Simulation summary

Task: estimate the hybrid DFT (HSE06) result for Zr on Si's site in 4H-SiC [P63mc] (in its lowest form at each charge) (remark: not checked against measurements).
Answer: Ω_rel at q = 0 10.6 Å^3, slope of the defect formation energy versus biaxial strain in the (001) plane (tensile positive) for charge state 0 -326 meV/% and slope of defect formation energy vs. axial tensile strain, uniaxial stress in the [100] direction, q = 0 -129 meV/%

Q: What does hybrid DFT (HSE06) give for In_Si-C_i in c-Si (ground-state configuration in each charge state)?
A: The Ω_rel for q = -1 with EF at the valence-band maximum is 18.1 Å^3, the charge-state -1 relaxation volume, Fermi level pinned to the conduction band edge is 21.0 Å^3, the lowest (most negative or least positive) strain derivative of the formation energy among defect orientations, (001) biaxial tension, charge state -1, Fermi level at the valence band maximum is -227 meV/%, the max. slope of formation energy vs. (001) biaxial tensile strain across orientational variants of the defect, q = -1, EF = VBM is 35 meV/%, the strain sensitivity of the defect formation energy under [110] uniaxial tensile stress, signed minimum over orientations (q = -1, Fermi level at VBM) is -150 meV/% and the maximum strain derivative of the defect formation energy over orientations, uniaxial tension along [110], charge state -1, Fermi level at the VBM is 73 meV/%.

Task: estimate the DFT (r2SCAN) result for C on O's site next to C on O's site in monoclinic HfO2 [P21/c] (in its lowest form at each charge) (remark: not checked against measurements).
Answer: Ω_rel for q = +2 with EF at the valence-band maximum 2.9 Å^3, charge-state +2 relaxation volume, Fermi level pinned to the conduction band edge 4.6 Å^3, strain derivative of the defect formation energy, dE_f/dε, for biaxial tension in the (001) plane, q = +2, EF at the VBM -78 meV/% and formation energy change per unit tensile strain under [100] uniaxial stress, q = +2, EF at the valence band maximum -10 meV/%